Computed values

According to DD-PBE0 on HSE06 geometries, Sn at the Si position (SnSi) in β-silicon nitride (P63/m, no. 176) (charge -1, spin 1/2, about Cs symmetry, nucleus: N with 2 Si at 1.67 to 1.69 Å and 1 Sn at 2.05 Å, 2.05 Å from the atom with the most spin, mean of 2 alike) (remark: this charge is never the stable one) has an isotropic part of the nitrogen-14 hyperfine tensor of 50.1 MHz, a ¹⁴N anisotropic hyperfine constant b (A∥ = a + 2b) of 5.72 MHz, a C_Q(¹⁴N) of -1.90 MHz and an integrated spin magnetization in the atom's Voronoi volume of 0.124 electrons.